First-principles data

| compound | space group | system | functional | remark | effective diffusion activation energy, Si vacancy mechanism, c direction, 300 °C, including vacancy formation and migration [eV] | total effective activation energy Q_c for diffusion parallel to the c axis by the Hf antisite/vacancy defect pair at 300 °C, sum of formation and migration terms [eV] | effective diffusion activation energy, interstitial Si, c direction, 300 °C, including formation and migration contributions [eV] |
|---|---|---|---|---|---|---|---|
| HfSi | Pnma | Si-rich by 0.2 at.% | r²SCAN + dilute-defect thermodynamics | this method missed its lab check on diffusion in compounds | 7.57 | 14.87 | 4.79 |